First-principles data

We ran DFT (r2SCAN) on an In atom (bonded to 6 O; 3.40 Å from the defect) at an O vacancy holding one H (charge +1; as H on metal; the missing O was bonded to 4 In; nearest metals In at 2.0 Å, In at 2.2 Å, In at 2.4 Å, In at 2.6 Å and In at 3.3 Å) in amorphous ternary oxide containing indium and gallium in a mole ratio of 3 to 1 (remark: not checked against measurements; a learned potential made the glass; without the cell's charged background, about 0.2 eV higher per unit of positive charge; with the core hole its sign may differ) and found that its initial-state ΔBE(In 1s) vs. the In mean in the defect-free film is 0.06 eV and its In 1s BE shift (initial state only, same atom, defective minus pristine) is 0.03 eV. When an In atom (bonded to 6 O; 3.47 Å from the defect) at an O vacancy holding two H (charge 0; as two H on metals; the missing O was bonded to 3 In; nearest metals In at 2.0 Å, In at 2.3 Å, In at 2.5 Å, Zn at 2.9 Å and In at 3.4 Å) in amorphous ternary oxide containing indium and zinc in a mole ratio of 5 to 1 is calculated with DFT (r2SCAN) (remark: not checked against measurements; a learned potential made the glass; with the core hole its sign may differ), the initial-state ΔBE(In 1s) vs. the In mean in the defect-free film is -0.15 eV and the In 1s BE shift (initial state only, same atom, defective minus pristine) is -0.30 eV.